DFT (r2SCAN) run on amorphous Ga-Zn oxide (Ga:Zn = 5:1), Zn atom (bonded to 4 O; to 3 O without the defect; 3.96 Å from the defect) at an O vacancy holding two H (charge +2; as one H on metal and a hydroxyl; the missing O was bonded to 3 Ga; nearest metals Ga at 1.6 Å, Ga at 2.6 Å, Ga at 3.0 Å, Ga at 3.3 Å and Ga at 3.3 Å) (remark: not checked against measurements; a learned potential made the glass; without the cell's charged background, about 0.2 eV higher per unit of positive charge; with the core hole its sign may differ) finished: initial-state Zn 1s core-level binding energy shift relative to the Zn average in the defect-free film = -0.10 eV, ΔEB(Zn 1s, initial state) with respect to the same site in the defect-free cell = -0.46 eV
LAK on r2SCAN geometries run on a-Ga-Zn-O (cation ratio Ga:Zn = 1:1), O atom (bonded to 2 Ga and 1 Zn; 3.16 Å from the defect) at an O vacancy with one H 2.2 Å away (charge -1; as H on metal; the missing O was bonded to 1 Ga and 3 Zn; the metals nearest to the vacant site are Zn at 1.5 Å, Zn at 1.9 Å, Zn at 2.1 Å, Ga at 2.3 Å and Ga at 3.4 Å) (remark: such values missed their lab check; a learned potential made the glass; the structure isn't a minimum in HSE06; metals trap two of the electrons) finished: oxygen-17 quadrupolar coupling C_Q = -5.01 MHz
DFT (r2SCAN) run on 4H-SiC (space group P63mc), Be on Si's site next to vanadium (V, which isn't a vacancy) on Si's site, 4H polytype, charge -1, on the Si site with 4 C at 1.88 to 1.89 Å and the Si site with 4 C at 1.89 to 1.90 Å, atom: Be with 4 C at 1.86 to 2.05 Å, part of the defect finished: ground-state Bader charge of Be = 1.64 e
r2SCAN+rVV10 run on Ti(NMe2)4 adsorbed on bare Al(111), coverage 0.91 per nm², intact (remark: partly dissociated, with a bond stretched by over 18%) finished: shortest Ti-Al bond length between adsorbate and surface = 3.12 angstrom, shortest N-Al bond length between adsorbate and surface = 1.97 angstrom, largest Δd(Ti-N) on adsorption = 0.377 angstrom, largest Δd(C-N) on adsorption = 0.033 angstrom, largest Δd(C-H) on adsorption = -0.011 angstrom
LAK on r2SCAN geometries run on amorphous Ga-Zn oxide (Ga:Zn = 1:5), O atom (of a hydroxyl; neighbours Ga at 1.93 Å (which has 4 O), Zn at 2.13 Å (4 O), Zn at 2.19 Å (4 O); H at 0.993 Å; 0.99 Å from the defect) at interstitial H (charge +1; as a hydroxyl; nearest metals Zn at 2.4 Å, Ga at 2.5 Å, Zn at 2.6 Å, Ga at 2.6 Å and Zn at 2.8 Å) (remark: such values missed their lab check; a learned potential made the glass) finished: oxygen-17 quadrupolar coupling C_Q = -4.72 MHz, electric field gradient asymmetry parameter = 0.55
r2SCAN+rVV10//rev-vdW-DF2 run on Al(C2H5)2Cl adsorbed on Al/Ru-terminated RuAl(110) (remark: the same calculation in rev-vdW-DF2 missed its lab check on binding energies; some starts fell apart, so it may be short-lived; the slab's lower magnetic state isn't used) finished: adsorption free energy in the harmonic approximation at 200 °C and 10 Pa = -1.28 eV, adsorption free energy in the harmonic approximation at 300 °C and 10 Pa = -0.98 eV, adsorption free energy in the harmonic approximation at 400 °C and 10 Pa = -0.68 eV
HSE06 + one-dimensional multiphonon theory run on Si, complex of substitutional Au and substitutional Ga, net spin 2 μB at charge 0 and 1 μB at charge -1 (remark: the spin is unsure; from an extrapolated curve; other routes probably dominate; such values missed their lab check badly, and real capture can be far faster) finished: σn (direct multiphonon, 300 K, q = 0) = 1.6e-19 cm², σn (direct multiphonon, 150 K, q = 0) = 3.4e-21 cm², σn (direct multiphonon, 450 K, q = 0) = 9.7e-19 cm², nonradiative electron capture coefficient at 300 K, direct multiphonon emission, for a center initially in charge state 0 = 3.4e-12 cm³/s, activation energy of the electron capture cross-section near 300 K, charge state 0 = 0.13 eV, hole-capture cross section of the -1 charge state at 300 K, direct multiphonon process = 2.7e-21 cm²
HSE06 ΔSCF on r2SCAN+rVV10 geometries run on clean (10-10)-oriented GaN surface, Si atom (in C4H13N2Si; bonded to H and 2 N, and to N of the surface) of reacted SiH(NMe2)3 (split into C4H13N2Si (on Ga and N) and C2H6N (on Ga)), coverage 1.01 per nm² (remark: not checked against measurements; other products may be lower) finished: core-level Si 2p3/2 binding-energy shift relative to Si bonded to H and 3 N in gaseous SiH(NMe2)3 = 0.32 eV
HSE06 on r2SCAN geometries run on a-In-Ga-O (cation ratio In:Ga = 1:1), O atom (neighbours Ga at 1.84 Å (which has 4 O), Ga at 1.84 Å (3 O), Ga at 2.06 Å (6 O); 3.72 Å from the defect) at an O vacancy holding one H (charge 0; as H on metal; the missing O was bonded to 1 In and 2 Ga; nearest metals Ga at 2.0 Å, Ga at 2.3 Å, In at 2.4 Å, In at 2.7 Å and In at 3.5 Å) (remark: not checked against measurements; a learned potential made the glass; this form is never the stable one in HSE06) finished: ¹⁷O Fermi contact term = -41.0 MHz, principal ¹⁷O hyperfine coupling constant of smallest magnitude = -25.5 MHz, intermediate-magnitude ¹⁷O A-tensor principal component = -25.9 MHz, largest-magnitude principal value of the ¹⁷O hyperfine tensor = -71.7 MHz
DFT (r2SCAN) run on C-doped Σ3 (112)[1-10] symmetric tilt grain boundary in bcc W, most stable site, one solute atom per 0.74 nm² finished: solute-to-nearest-W distance for the C solute = 2.04 angstrom, Bader charge of solute C = -1.73 e, V_Voronoi of the C solute = 9.4 Å3
RPBE on r2SCAN geometries run on Ta2C (space group P-3m1, trigonal), Ge incorporated on the Ta sublattice (remark: not checked against measurements) finished: defect formation energy of dissolved Ge, chemical potentials fixed by bulk Ge and bulk Ta = 3.30 eV
RPBE on rescaled r2SCAN geometries run on CoSi (space group P213, cubic), freestanding [110]-oriented nanowire, 1.35 nm in diameter,, 84 atoms per repeat, as Co42Si42 (remark: this method missed its lab check on elements' work functions) finished: Φ = 4.48 eV